DFT results

Compound; Space group; System; Theory; Bulk modulus B_0 [GPa]; measured
CoTi2Te4; #12; -; PET-OMat-S (machine-learned potential); 54; -
Cu4As6N12O; #217; -; MACE-MPA-0 (machine-learned potential); 97; -
Ga2In2Se3Te3; P2/m; -; rVV10; 38; -
HfO2; #225; on the lattice of NpO2; r2SCAN; 95; unstrained HfO2 (PbCl2 type, Pnma): bulk modulus 340 GPa
Y2GeC; P63/mmc; -; SevenNet-l3i5 (machine-learned potential); 81; -
Ti2Au3; #63; -; PET-OMat-S (machine-learned potential); 140; -
Ir3Zn4; #166; -; SevenNet-l3i5 (machine-learned potential); 181; -
TiPd5Si; #123; -; HSE06; 191; -
Fe6GaIn; P4/mmm; on the lattice of Fe6GaAl; SevenNet-0 (machine-learned potential); 183; -
CdGaAsSe; R3m; on the lattice of CdGaSbSe; PBEsol; 32; -
Zr4NiPt3Ge4; #6; -; PET-OMat-S (machine-learned potential); 160; -
RuW3Ni2Cu2Al8; #69; -; r2SCAN; 172; -
Sc5PdGa4; #123; -; PET-OMat-S (machine-learned potential); 82; -
RbCuC2; #131; -; PBEsol; 31; -
CuNi3S4; P-43m; -; r2SCAN; 53; -
KVSe2; #194; -; r2SCAN; 60; -